First-principles data

| compound | symmetry | system | functional | calculated band gap [eV] |
|---|---|---|---|---|
| scandium disilicide | Cmcm | fixed ScGe₂ cell | HSEsol | 0.00 |
| ZnInGaS₃Te | P1 | - | HSE | 2.39 |